Compound  System  Functional  Remark  Initial-state O 1s binding-energy shift (relative to its element's mean in the defect-free film) [eV]  Initial-state O 1s binding-energy shift (relative to the same atom without the defect) [eV]
amorphous InGaZnO₄ with a low mass density of 4.75 g cm⁻³  O atom (neighbours Ga at 1.87 Å (which has 4 O), In at 2.15 Å (5 O), In at 2.26 Å (5 O), In at 2.27 Å (5 O); 2.49 Å from the defect) at interstitial H (charge -1; as H on metal; nearest metals In at 1.9 Å, In at 2.1 Å, In at 2.8 Å, In at 2.8 Å and Zn at 2.9 Å)  DFT-r2SCAN  not checked against measurements; a learned potential made the glass; the structure isn't a minimum in HSE06; usually not the lowest form at this charge; without the cell's charged background, about 0.2 eV higher per unit of positive charge; with the core hole its sign may differ  0.23  -0.73